* the reaction ZnF2* → ZnF* + F* on Pt(111): rev-vdW-DF2 (remark: this method puts whole depositions too far uphill) reaction energy for separately adsorbed reactants and products 0.16 eV
* reactant complex of the gas-phase protolysis Ir(acac)(cod) + (CH3)3CNH2 → Ir((CH3)3CNH)(cod) + Hacac, singlet; Hacac: acetylacetone (enol), acac: acetylacetonate, cod: 1,5-cyclooctadiene: PBE0-D3(BJ)//ωB97X-D3(BJ) (remark: not checked against measurements) relative enthalpy at 298 K (vs. separated reactants) -21.5 kJ/mol